Calculated properties

Crystal	Symmetry	Case	Theory	Remark	Result
trigonal Sn$_{2}$GaTi$_{6}$	P31m, No. 157	-	SCAN+rVV10	-	DOS near E$_{F}$ (about ±0.4 eV) 0.897 states/eV per atom
Au3InSnBi	R3	-	r²SCAN+D3(BJ)-ATM	-	DOS near E$_{F}$ (about ±0.4 eV) 0.397 states/eV per atom
rhombohedral Zn$_{2}$Mg$_{7}$Ca$_{3}$	R$\bar{3}$m, No. 166	Ag$_{Zn}$, on 1 of 8 sublattice sites	r²SCAN+SOC	-	DOS near E$_{F}$ (about ±0.4 eV) 0.548 states/eV per atom
tetragonal WK$_{2}$Cl$_{4}$Br$_{2}$	I4/m, No. 87	-	SG4	doubtful: the cells may be in different spin or electronic states, so their differences needn't come from the stated change	DOS near E$_{F}$ (about ±0.4 eV) 0.810 states/eV per atom
orthorhombic Ni$_{3}$CuSr$_{2}$Sb$_{4}$	C222, No. 21	Ag$_{Ni}$ (5-fold site), on 1 of 9 sublattice sites	DFT-LDA	-	DOS near E$_{F}$ (about ±0.4 eV) 0.471 states/eV per atom
monoclinic Sn$_{4}$Se$_{4}$S	Cm, No. 8	-	r2SCAN meta-GGA	-	DOS near E$_{F}$ (about ±0.4 eV) 0.410 states/eV per atom; excess enthalpy over a mechanical mixture of I4/m Sn$_{4}$S$_{5}$ and I4/m Sn$_{4}$Se$_{5}$ 2.824 meV/atom
CaAu5Ga2	Immm	-	r2SCAN meta-GGA	-	DOS near E$_{F}$ (about ±0.4 eV) 0.357 states/eV per atom
ScNi8Au3	R3m	neutral Au vacancy (next to 1 Au, 12 Ni and 3 Sc), 36-atom cell	r²SCAN+rVV10	-	DOS near E$_{F}$ (about ±0.4 eV) 1.095 states/eV per atom
orthorhombic SnS	Amm2, No. 38	N$_{S}$ (4-fold site), on 1 of 12 sublattice sites	rVV10	-	DOS near E$_{F}$ (about ±0.4 eV) 0.218 states/eV per atom
MoSi2-type PdTi$_{2}$	I4/mmm, No. 139	-	HISS	-	DOS near E$_{F}$ (about ±0.4 eV) 0.481 states/eV per atom
cubic InWBa$_{2}$O$_{6}$	Fm$\bar{3}$m, No. 225	Ca$_{Ba}$, on 1 of 8 sublattice sites	BLYP	doubtful: the average over energy may be far from the value at the Fermi level itself, and can even change the other way	DOS near E$_{F}$ (about ±0.4 eV) 0.574 states/eV per atom
tetragonal La$_{8}$Ge$_{5}$Sn	I$\bar{4}$, No. 82	As$_{Ge}$ (site 1 of 2), on 1 of 10 sublattice sites	r2SCAN meta-GGA	-	DOS near E$_{F}$ (about ±0.4 eV) 0.548 states/eV per atom